{"formula": "TaCoCuAl(1 1 0) slab", "sg": "F4̄3m", "case": "6.3 Å slab", "xc": "DFT-PBEsol", "E_vac − E_F [eV]": 4.62}
{"formula": "Ir₅Pd", "sg": "P3̄m1", "case": "platinum atom occupying a palladium lattice site, 11.1% Pt-doped", "xc": "DFT-r2SCAN", "a [Å]": 2.729, "length of lattice vector c [Å]": 13.38, "doped-site bond distance d_avg, averaged over the 12 nearest neighbours [Å]": 2.749, "relative variation of the volume per atom [%]": 0.033}
{"formula": "BaCu2Si", "sg": "Pmmn", "case": "neutral Cu interstitial, 32-atom cell", "xc": "DFT (LDA)", "electronic DOS in a window of about ±0.4 eV centered on the Fermi energy [states/eV per atom]": 0.440}
{"formula": "Ba₂MgB₂S₆", "sg": "C2/m", "case": "neutral barium self-interstitial, 33-atom supercell", "xc": "DFT-PBEsol", "computed width of the largest electronic gap close to E_F [eV]": 1.854, "computed HOMO-LUMO energy gap ΔE_HL [eV]": 1.854}